Simulation summary

Task: estimate the r2SCAN+U result for tetragonal FeO [I-4m2].
Answer: crystallographic density D_x 4.98 g/cm³
In experiments on FeO (cubic, Fm-3m), the density is 5700 kg/m³, or 5.7 g/cm³ (298 K).